Simulation summary

## cubic GGG (space group Ia$\bar{3}$d), point defect Zn$_{\mathrm{i}}$
r2SCAN results
intercalation voltage for one added Zn atom: -2.38 V
relaxation volume of one Zn interstitial: 23.9 Å³
net spin moment change of the simulation cell after inserting one zinc atom: 0.00 Bohr magnetons

## cementite-type triiron boride, point defect Zn$_{\mathrm{i}}$
r2SCAN results
remark: with one B atom pushed out of its site
intercalation voltage for one added Zn atom: -1.59 V
relaxation volume of one Zn interstitial: 16.7 Å³

## epsilon-Cu$_3$Sn (space group Pmmn), point defect Zn$_{\mathrm{i}}$
r2SCAN results
intercalation voltage for one added Zn atom: -0.94 V
relaxation volume of one Zn interstitial: 27.5 Å³
net spin moment change of the simulation cell after inserting one zinc atom: 0.00 Bohr magnetons